Simulation summary

## t-ZrO₂ (101) slab in vacuum (P42/nmc, 6 cation layers), indexed on a 3.6 × 3.6 × 5.2 Å cell, bare, doped with 1 Ba for Zr and 1 O vacancy per 45 Å² cell, dopants in the second cation layer
LDA on r2SCAN+rVV10 geometries results
remark: not checked against measurements
solution energy (taking up rock-salt BaO and giving off monoclinic ZrO2): 0.035 eV per Ba
change on doping in the vacuum-level step (face near the dopants minus far face): -0.51 eV